DFT results

## KCoO₂ [#82]
r²SCAN+U results
site magnetic moment (max.): 2.75 μB
saturation magnetization: 0.00 T
energy change from FM to the most stable non-FM ordering: -250 meV per magnetic atom

## SbSiTe₃ [#148]
r²SCAN+rVV10 results
average volume per atom: 32.6 A^3/atom